Calculated properties

Compound & Case & Theory & Remark & Oxygen 1s ionisation energy referred to the adsorbate-free surface's vacuum level after calibration against a single measured line [eV] & Binding energy offset of the oxygen 1s photoemission peak from the substrate's own peak [eV] & Initial-state contribution to the O 1s core-level shift relative to the substrate peak [eV] & Core-hole screening contribution to the O 1s BE shift relative to the substrate signal [eV] \\
\hline
a-SiO2 (4.1 OH/nm²) & surface O atom (bonded to Si, and to Mo of the adsorbate; accepting 2 H bonds from O; 0.4 Å below the adsorbate-free surface's top heavy atom) beside reacted Mo(NMe2)4 (turned into C8H25MoN4 (with H from the slab, on O)), coverage 0.69 per nm² & r2SCAN ΔSCF on r2SCAN+rVV10 geometries & its lab check passed, but had no case like this; one small patch, and a learned potential made the glass; the surface is metastable, as it has a lower form; other products may be lower & 536.00 & -2.21 & -1.46 & -0.75 \\
a-HfO2 (6.7 OH/nm²) & surface O atom (bonded to 3 Hf, and to Cl of the adsorbate; 2.5 Å below the adsorbate-free surface's top heavy atom) beside intact adsorbed ClF3, coverage 0.84 per nm² & r2SCAN ΔSCF on r2SCAN+rVV10 geometries & its lab check passed, but had no case like this; one small patch, and a learned potential made the glass; at best metastable, as a reacted form is lower & 535.21 & 0.86 & 1.20 & -0.34 \\
amorphous Al2O3 with 7.2 F per nm² & surface O atom (bonded to H and 2 Al; donating an H bond to F; 2.0 Å below the adsorbate-free surface's top heavy atom) beside reacted HF (split into F (on Al) and H (on O)), coverage 0.90 per nm² & r2SCAN ΔSCF on r2SCAN+rVV10 geometries & its lab check passed, but had no case like this; one small patch, and a learned potential made the glass; the surface is metastable, as it has a lower form; other products may be lower & 539.63 & 1.91 & 0.99 & 0.92 \\